Computed values

Ce on Zr's site in ZrO2 [P42/nmc] was studied in r2SCAN meta-GGA, where its Bader charge of the Ce atom (defect charge +2) equals 2.43 e, its Bader charge of the Ce atom (defect charge 0) equals 2.42 e and its Bader charge of the Ce atom (defect charge -1) equals 2.13 e.

A Ce_Si center in disilicon dinitride oxide [Cmc2₁] was studied in r2SCAN meta-GGA (remark: this charge state isn't settled), where its Bader charge of the Ce atom (defect charge -2) equals 1.82 e.

Within r2SCAN meta-GGA, Ce on Si's site in diamond cubic Si [Fd-3m] (remark: may be far off, from a poor partition) is found to have a Bader charge of the Ce atom (defect charge +1) of 1.37 e, a Bader charge of the Ce atom (defect charge 0) of 1.38 e and a Bader charge of the Ce atom (defect charge -1) of 1.39 e.